Simulation summary

At the optB86b-vdW level, monolayer α-In₂Se₃ (tetrahedral side down) atop monolayer α-In₂Se₃ (tetrahedral side up) in the AcBbA BcCaB arrangement (at 0.5 GPa vertical pressure, sites listed from the bottom up, capitals for anions) (remark: not checked against measurements; a layer's own planes slip at some shifts, so it may keep its form only by symmetry; sensitive to the choice of valence shells) shows a van der Waals gap (distance between facing atomic planes) of 2.929 angstrom.